BaNaH3 in R-3c, element: H, temperature: 600, vacancies: 0 by PET-MAD corrected by r²SCAN, by classical dynamics (remark: an upper limit) -> log10 of H's tracer diffusion coefficient (or its upper limit) at 600 K in the perfect crystal, in dynamics under a potential corrected by DFT -8.12 cm²/s, log10 of H's ionic conductivity (or its upper limit) at 600 K in the perfect crystal, in dynamics under a potential corrected by DFT -2.91 S/cm